Computed values

Li3Fe4As3P [P4mm] | DFT (r2SCAN) | net magnetic moment μ 0.00 μB per atom